Calculated properties

SiGe (space group Pmma), neutral vacant Si site (Va_Si), in-plane biaxial strain of +3%, (010) orientation (pseudocubic {110}), 32-atom simulation cell by hybrid DFT (HSE06) (remark: doubtful: the moment doesn't fit the electron count, so bands are partly filled on this k-mesh) => calculated highest occupied to lowest unoccupied eigenvalue gap 0.000 eV, net spin magnetization integrated over the cell 0.750 μB, largest single-site spin moment (m_max) 0.138 μB
hexagonal-diamond Ge, +1.5% biaxial strain in the (0001) plane by GFN1-xTB (tight binding) => calculated highest occupied to lowest unoccupied eigenvalue gap 0.000 eV
MgZnO₂ (space group P3m1), N atom occupying an O lattice site (N_O) (site 4 of 6), dopant: N, 16.7% by DFT-PBEsol => calculated highest occupied to lowest unoccupied eigenvalue gap 0.000 eV
HfNiGe (space group I-4m2), neutral Ge-on-Hf antisite, under +2% of biaxial strain in the (001) plane (on the ordered crystal's own axes), 24-atom cell by DFT-PBE => calculated highest occupied to lowest unoccupied eigenvalue gap 0.027 eV
Se (space group C2), substitutional Bi dopant (Bi_Se) (site 1 of 2), 8.33% Bi doping, +2% biaxial strain in the (11-20) plane by DFT (r2SCAN) => calculated highest occupied to lowest unoccupied eigenvalue gap 0.000 eV
Ga4Al3As7 (space group Cm), neutral Ga vacancy (site 4 of 4), 42-atom cell by DFT-PBE => calculated highest occupied to lowest unoccupied eigenvalue gap 0.000 eV
cubic CoGe, Ga atom occupying a Ge lattice site (Ga_Ge), site fraction 1/16 by DFT (r2SCAN) => calculated highest occupied to lowest unoccupied eigenvalue gap 0.000 eV
Cu₂InGaTe₄ (space group I-4), neutral Cu antisite on the Te site (Cu_Te), 32-atom supercell by DFT (r2SCAN) => calculated highest occupied to lowest unoccupied eigenvalue gap 0.000 eV
Pb₅Se₄Te (space group C2/m), neutral Se antisite on the Pb site (Se_Pb) (site 1 of 3), 30-atom supercell by DFT (LDA) => calculated highest occupied to lowest unoccupied eigenvalue gap 0.057 eV
epsilon-InSe, Bi atom occupying a Se lattice site (Bi_Se) (site 1 of 2), dopant: Bi, 25% by revPBE+D3(BJ) => calculated highest occupied to lowest unoccupied eigenvalue gap 0.000 eV
WMoSe₄ (space group C2/m), Bi atom occupying a Mo lattice site (Bi_Mo), site fraction 1/4 by hybrid DFT (HSE06) (remark: doubtful: the step to a band edge, which was taken from another method's bands, may not hold here) => calculated highest occupied to lowest unoccupied eigenvalue gap 0.000 eV
In2Ga2S3Se (space group Pm), Pb substituting for In (next to 1 Ga, 2 S and 1 Se), 1 in 8 by HSEsol (remark: doubtful: the k-mesh, or the interpolation on it, may be too coarse) => calculated highest occupied to lowest unoccupied eigenvalue gap 0.000 eV, net spin magnetization integrated over the cell 0.000 μB, largest single-site spin moment (m_max) 0.000 μB